DFT results

We ran LDA on the (100) surface of CrFe3Ir4 (I4/mmm) (3.7 Å film) (remark: doubtful) and found that its work function is 5.04 eV.

When hafnium on the titanium site (site 2 of 3) in Pt3Ti4 (R-3) (1 out of 16) is calculated with PBEsol, the substitution energy is 0.13 eV.

When neutral interstitial oxygen in HCrO2 (Cc) (32 atoms per supercell, pure elements as reference) is calculated with MS-PBEl (remark: doubtful: it includes the strain energy of another functional's geometry), the defect formation energy is 3.60 eV.

When Fe2LaSi(11-20) (R-3m) (thickness t = 6.1 Å) is calculated with optPBE-vdW, the net moment is 0.88 μB/atom.

We ran HSE06 on Ga3InZn2Mg12 (P-6) and found that its energy of formation is -0.11 eV/atom.

When a neutral missing nickel atom (site 3 of 3) in Ni5O8 (C2/m) (26-atom supercell) is calculated with PBEsol (remark: not the ground state; doubtful: the moment doesn't fit the electron count, so bands are partly filled on this k-mesh), the density of states within about 0.4 eV of the Fermi level is 0.472 states/eV per atom, the spin polarisation near the Fermi level is 2.97 %, the net spin moment of the cell is 3.385 μB and the largest spin moment on one atom is 1.019 μB.

When antimony on the tin site in Sn2GaPtBa (I4mm) (25% Sb-doped) is calculated with rMS-RPBEl, the density of states within about 0.4 eV of the Fermi level is 0.336 states/eV per atom.

When the (010) surface of Cu2GeS2Se (Imm2) (5.6 Å film) is calculated with SevenNet-0 (machine-learned potential), the surface energy is 0.25 J/m2.

We ran PET-OMat-S (machine-learned potential) on Al4CoIr5 (P4/mmm) and found that its bulk modulus is 230 GPa.

We ran optPBE-vdW on a slab model of the (110) surface of CrTa3 (thickness of about 9 Å, with substitution of the outermost Cr by Mo) and found that its density of states within about 0.2 eV of the Fermi level is 0.949 states/eV per atom.

When the (001) surface of Ba2SnBi2 (Immm) (5.1 Å film) is calculated with PBEsol, the surface energy is 0.70 J/m2.

When Ag4Au3Mg2(001) (C2/m) (thickness t = 8.1 Å) is calculated with r2SCAN, the mean distance to the nearest neighbour is 2.770 Å, the distance between the film's outermost nuclei is 6.762 Å and the shortest distance between two atoms is 2.693 Å.

We ran LDA on In5Rh2(100) (C2/m) (thickness t = 13.2 Å) (remark: doubtful: it includes the strain energy of another functional's geometry) and found that its surface energy is 1.30 J/m2.

We ran r2SCAN+D3(BJ)-ATM on a neutral missing oxygen atom in a sheet of H3OBr (35-atom supercell) (remark: doubtful) and found that its ionization energy is 7.63 eV.

When the (100) surface of K2NaNbO4 (I-4) (8.6 Å film) is calculated with vdW-DF2, the electron affinity is 1.55 eV.

We ran GW (G₀W₀@r2SCAN) on a sheet of BSe (Fmm2) (4 layers) and found that its calculated smallest direct gap is 4.256 eV.